r2SCAN meta-GGA gives In4Sn3 [No. 166] a NN Sn–Sn separation of 2.97 Å and a dNN(In–Sn) of 3.00 Å.